First-principles data

formula	case	functional	remark	Ru-F distance in the transition state (breaking bond) [Å]	magnitude of the transition state's imaginary frequency (rigid slab) [cm-1]	net Bader charge on the adsorbate in the transition state [e]	zero-point correction to the forward barrier [eV]
RuF2(ads) → RuF(ads) + F(ads) on the Ru(0001) surface	-	rev-vdW-DF2	-	2.54	143	-0.65	-0.02
the reaction RuF4* → RuF3* + F* on Al-terminated RuAl(100) precovered with 11.2 F per nm²	1.07 nm² cell	rev-vdW-DF2	the surface itself rearranges; the layer rearranges into a higher form than its reference, and a lower one may exist	2.70	86	-2.95	-0.04